Simulation summary

When Ni2PdO4 in Cmmm is calculated with r2SCAN+U, the net moment is 0.0 μB/atom.
We ran DFT (r2SCAN) on MoNi<sub>14</sub>Al in P4/mmm and found that its net moment is 0.4 μB/atom.
We ran DFT (r2SCAN) on KCuAlF<sub>6</sub> in Pnma and found that its net moment is 0.0 μB/atom.
We ran r2SCAN+U on Sr<sub>2</sub>V<sub>3</sub>O<sub>8</sub> in C2/m and found that its net moment is 0.2 μB/atom.
When Cs3Pu2Cl8 in P-1 is calculated with r2SCAN+rVV10, the net moment is 0.8 μB/atom.
When CaCu<sub>2</sub>GaF<sub>8</sub> in C2/m is calculated with DFT (r2SCAN), the net moment is 0.1 μB/atom.
When Ca<sub>6</sub>BiO<sub>8</sub> in Fm-3m is calculated with DFT (r2SCAN), the net moment is 0.0 μB/atom.
We ran r2SCAN+U+rVV10 on MnH10As4O16 in P-1 and found that its net moment is 0.0 μB/atom.
When Ce<sub>2</sub>SeS<sub>2</sub> in Immm is calculated with r2SCAN+rVV10, the net moment is 0.0 μB/atom.
We ran r2SCAN+U on CrOF<sub>3</sub> in P4<sub>1</sub> and found that its net moment is 0.2 μB/atom.
When KNiBr4 in P-1 is calculated with r2SCAN+U+rVV10, the net moment is 0.2 μB/atom.
We ran DFT (r2SCAN) on Ruddlesden–Popper Gd<sub>2</sub>Ti<sub>2</sub>O<sub>5</sub>S<sub>2</sub> and found that its net moment is 0.0 μB/atom.
When Ra<sub>2</sub>N<sub>2</sub>I in C2/c is calculated with r2SCAN+rVV10, the net moment is 0.0 μB/atom.
When Cu<sub>2</sub>HgO<sub>3</sub> in Pmmn is calculated with DFT (r2SCAN), the net moment is 0.0 μB/atom.
We ran DFT (r2SCAN) on Fe3Al in P63/mmc and found that its net moment is 1.8 μB/atom. Experimentally, Fe3Al (Fm-3m) has a saturation moment per atom of 1.3 μB.
We ran DFT (r2SCAN) on Cr<sub>4</sub>RhIr<sub>7</sub> in P-1 and found that its net moment is 0.1 μB/atom.
We ran r2SCAN+rVV10 on Cr<sub>2</sub>TaTe<sub>6</sub> in C2/m and found that its net moment is 0.6 μB/atom.
We ran r2SCAN+U on Sr<sub>6</sub>FeRu<sub>2</sub>O<sub>12</sub> in C2/m and found that its net moment is 0.5 μB/atom.
We ran DFT (r2SCAN) on Fe<sub>5</sub>Ni<sub>6</sub>Cu in Cmmm and found that its net moment is 1.6 μB/atom.
We ran r2SCAN+U on SrCaMn(PO<sub>4</sub>)<sub>2</sub> in P-1 and found that its net moment is 0.0 μB/atom.
We ran r2SCAN+rVV10 on Ba<sub>4</sub>PdSI<sub>2</sub> in P2/m and found that its net moment is 0.2 μB/atom.
When BaCoGe2 in Cmcm is calculated with DFT (r2SCAN), the net moment is 0.0 μB/atom.
We ran DFT (r2SCAN) on YUS<sub>3</sub> in Pnma and found that its net moment is 0.0 μB/atom.
We ran DFT (r2SCAN) on GdTc<sub>2</sub>P<sub>2</sub> in I4/mmm and found that its net moment is 1.4 μB/atom.
When Sc<sub>2</sub>NbC<sub>2</sub> in R-3m is calculated with DFT (r2SCAN), the net moment is 0.0 μB/atom.
When PaH3F9 in Cc is calculated with r2SCAN+rVV10, the net moment is 0.1 μB/atom.
When AgPdIrO<sub>6</sub> in P-31c is calculated with DFT (r2SCAN), the net moment is 0.2 μB/atom.
When RbTl<sub>2</sub>Cu<sub>2</sub>F<sub>7</sub> in I4/mmm is calculated with r2SCAN+U, the net moment is 0.0 μB/atom.
We ran DFT (r2SCAN) on Co<sub>5</sub>Ni<sub>5</sub>Pt<sub>2</sub> in C2/m and found that its net moment is 1.2 μB/atom.
We ran r2SCAN+rVV10 on Tl2Sc2UTe6 in C2/m, #12 and found that its net moment is 0.0 μB/atom.
We ran r2SCAN+rVV10 on K<sub>2</sub>Pu<sub>3</sub>S<sub>6</sub> in C2/m and found that its net moment is 1.3 μB/atom.
We ran r2SCAN+rVV10 on MgPaBr6 in C2/m and found that its net moment is 0.1 μB/atom.